TaMoCo6 (space group P-6m2), -2.25% biaxial strain in the (0001) plane, other dimensions held by EAM (force field) → strain-induced change in total energy 18.65 meV atom⁻¹, mean in-plane stress (negative in compression) -11.65 GPa